DFT results

freestanding (001)-oriented tetragonal Hf0.5Zr0.5O2 (P42/nmc) thin film with a thickness of 2 cation layers, Miller indices referred to a 3.6 × 3.6 × 5.2 Å cell, alternating Hf and Zr planes, 2 H2O adsorbed per 26 Å² cell on each surface by r²SCAN+rVV10 (remark: not checked against measurements; it may have no barrier to the lower form; sensitive to the arrangement of H; only metastable) → ⟨d_bond⟩ in cation layer 1 from the higher-E_vac face 2.180 angstrom, ⟨d_bond⟩ in cation layer 2 from the higher-E_vac face 2.162 angstrom